First-principles data

CsAuC2 (P4_2/mmc)
functional: r2SCAN meta-GGA
bulk modulus: 30 GPa

Sc4RhCo2Mg (R-3m)
functional: PET-OMat-S (machine-learned potential)
bulk modulus: 93 GPa

MnFePtPd (Imm2), constrained to the MnFePtNi lattice
functional: MACE-MPA-0 (machine-learned potential)
bulk modulus: 268 GPa

Ta2NbMo6 (C2/m)
functional: PET-OMat-S (machine-learned potential)
bulk modulus: 230 GPa